DFT results

Cu(hfac)(cod) adsorbed on Al/Cu-terminated η2-CuAl(001) (axes b < c < a) (cod: 1,5-cyclooctadiene, hfac: hexafluoroacetylacetonate) was studied in rev-vdW-DF2 (remark: an adsorbed state has a lower form, perhaps behind a barrier; some starts fell apart, so it may be short-lived), where its shortest bond from adsorbate Cu to surface Al equals 2.99 Å, its shortest bond from adsorbate O to surface Al equals 1.84 Å, its shortest bond from adsorbate C to surface Al equals 2.18 Å, its longest Cu-C bond length within the adsorbate equals 2.04 Å, its longest C-C bond length within the adsorbate equals 1.54 Å and its longest Cu-O bond length within the adsorbate equals 2.05 Å.
Within rev-vdW-DF2, Cu(vtms) adsorbed on Al/Cu-terminated θ-CuAl2(101) (vtms: vinyltrimethylsilane, SiC5H12) is found to have a shortest bond from adsorbate Cu to surface Al of 2.47 Å, a shortest bond from adsorbate Cu to surface Cu of 2.54 Å, a shortest bond from adsorbate C to surface Al of 2.06 Å, a shortest bond from adsorbate C to surface Cu of 2.27 Å, a Cu-C bond length within the adsorbate of 2.07 Å and a C-C bond length within the adsorbate of 1.57 Å.